Computed values

[HSE06 on r2SCAN+rVV10 geometries] P42/nmc HfO₂ with 6.25 cation% Si layered plane by plane into adjacent cation planes normal to the polar phase's c-axis, fully relaxed Hf₃₀Si₂O₆₄ supercell (remark: the same calculation in r2SCAN+rVV10 missed its lab check; the tetragonal cell is distorted, and is tetragonal only on average): E − E_Pca2_1 = -13.9 meV per formula unit
[r2SCAN+rVV10] orthorhombic antipolar HfO₂ (space group No. 61, Pbca) containing scandium on 12.5% of its cation sites and charge-balancing oxygen vacancies on 3.12% of its O sites, zero stress, one Hf₂₈Sc₄O₆₂ special quasirandom structure (SQS) (remark: not checked against measurements): E − E_Pca2_1 = -11.1 meV per formula unit